First-principles data

SrZrO₃ perovskite (2 Ga_Zr + 1 O vacancy per 8 f.u.), lowest-energy arrangement found, fully relaxed cell, space group Amm2, pseudocubic a ≤ b ≤ c | DFT-PBEsol (remark: not checked against measurements; its symmetry isn't settled; includes local shifts around the defects) | mean Zr polar displacement ⟨ua⟩: 0.010 Å | mean Zr polar displacement ⟨ub⟩: 0.010 Å | polar displacement parallel to c averaged over zirconium sites: 0.000 Å